First-principles data

1. TiNb$_2$Al$_9$ intermetallic (Fmmm), at 5 gigapascals: PBEsol lowest q = 0 optical phonon frequency ν$_{opt}$ (minus sign if imaginary) 131.6 cm⁻¹
2. Zn$_6$S$_3$Se$_2$Te (P3m1): r2SCAN lowest q = 0 optical phonon frequency ν$_{opt}$ (minus sign if imaginary) 32.57 cm⁻¹
3. CdPbS$_2$ (cadmium lead sulfide) (P4/mmm): optB88-vdW lowest q = 0 optical phonon frequency ν$_{opt}$ (minus sign if imaginary) 16.33 cm⁻¹
4. Mg2Cd2Hg2TeS5 (C2): HISS lowest q = 0 optical phonon frequency ν$_{opt}$ (minus sign if imaginary) 26.73 cm⁻¹